LDA on r2SCAN+rVV10 geometries predicts that an unsupported 6-cation-layer (010) slab cleaved from ferroelectric o-ZrO2 (Pca21) (bulk P along [001], HF surface density of 1 per 27 Å² on each of the two faces) (remark: not checked against measurements; the bare film is only metastable) has an energy change from the bare film (per HF taken up, negative if favorable) of -2.489 eV.

r2SCAN on r2SCAN+rVV10 geometries predicts that an unsupported (100) nanosheet comprising 6 cationic layers of antipolar Pbca-HfO2 (top and bottom surfaces each with 1 NH3 added per 26 Å², Miller indices of the 10.0 × 5.2 × 5.0 Å cell) (remark: not checked against measurements; the bare film is only metastable) has an energy change from the bare film (per NH3 taken up, negative if favorable) of -1.592 eV.

r2SCAN on r2SCAN+rVV10 geometries predicts that an unsupported (100) nanosheet comprising 6 cationic layers of antipolar Pbca-Hf0.5Zr0.5O2 (hkl for a 10.0 × 5.2 × 5.1 Å cell, Hf/Zr planes alternating, 2 × (O → 2 F) per face per 27 Å²) (remark: not checked against measurements; the bare film is only metastable) has an energy change from the bare film (per O replaced by 2 F, taking up HF and giving off H2O, negative if favorable) of -2.601 eV.